Calculated properties

r2SCAN on HSE06 geometries run on 4H-silicon carbide, nitrogen–vacancy defect pair (N_{C}–V_{C}), 4H polytype, charge 0, spin 1/2, on the hexagonal site of C and the quasi-cubic site of C, about Cs symmetry, nucleus: C with 4 Si at 1.87 to 1.90 Å, 1.88 Å from the atom with the most spin, mean of 2 alike (remark: in a test radical the isotropic part was over 25% off the all-electron value) finished: isotropic ¹³C hyperfine coupling a = 29.6 MHz, axial ¹³C hyperfine coupling b (A∥ = a + 2b) = 7.59 MHz